DFT results

[GGA-PBEsol] B5N3PAs (space group Imm2): mean electron effective mass = 0.31 electron masses
[HSE06] ZnN2 (space group C2/m), in the HgN2 lattice: theoretical band gap = 0.61 eV
[HSE06] TiSiC2 (space group R3m), R3m order with 38% unlike pairs: theoretical band gap = 1.82 eV
[PET-OMAD-S (machine-learned potential)] Nb2V3Mo (space group R-3m), (0001)-plane biaxial strain: -3%: energy relative to the unstrained cell = 15.94 meV/atom, mean in-plane stress, positive in tension = -5.644 GPa
[HSE06] Ba4BiTe2Br (space group I4/mmm): elastic constant C33 = 53.05 GPa, elastic constant C44 = 10.70 GPa, Poisson's ratio (Hill average) = 0.251, longitudinal speed of sound in a polycrystal = 3.017 km/s, transverse speed of sound in a polycrystal = 1.740 km/s, elastic Debye temperature = 163.5 K
[SCAN] VCr2 (space group P21/m): theoretical band gap = 0.00 eV
[r²SCAN] CuNi4Al5 (space group P3m1), at 2 GPa: density of states within about 0.2 eV of the Fermi level = 0.488 states/eV per atom
[rev-vdW-DF2] Cu2MoTe4 (space group I-42m) (remark: without LO-TO splitting): highest zone-center phonon frequency = 269 cm⁻¹
[GGA-PBEsol] Ga3Al5PAs7 (space group Pm), on the lattice of In3Al5PAs7: hole mass (harmonic mean over directions) = 0.138 m_e, median energy of the optical transitions = 3.798 eV
[GGA-PBEsol] TiRuNi3Al3 (space group Amm2): volume = 12.5 Å³ per atom
[GW (G0W0@PBE)] BaYLiS3 (space group P2_1/m): theoretical band gap = 3.07 eV
[GGA-PBEsol] Ge7S2Se2Te3 (space group R-3m): volume = 22.5 Å³ per atom